A neutral In-site vacancy (V_In) (site 1 of 2) in ordered YIn1.5Al1.5N4 in P-4 (32-site supercell, all Δμ = 0 relative to the elemental phases) was studied in GGA-PBEsol, where its formation enthalpy equals 4.55 eV.